Calculated properties

Calculations on a C-for-O substitution (CO) in beta-Ga2O3 (C2/m) (charge +1, spin 1/2, on the O site with 3 Ga at a mean 1.87 Å, about Cs symmetry, nucleus: Ga with 3 O at 1.83 to 1.91 Å and 1 C at 1.97 Å, 1.97 Å from the atom with the most spin, mean of 2 alike) with r²SCAN on HSE06 geometries (remark: this charge is never the stable one) yield a ⁶⁹Ga quadrupolar coupling constant CQ of -32.5 MHz and a Voronoi atomic spin population ρ of 0.013 electrons.